Task: estimate the r2SCAN meta-GGA result for tetragonal B$_{5}$N$_{2}$P$_{2}$As (I$\bar{4}$m2) (at 5 GPa).
Answer: V/N 9 Å^3/atom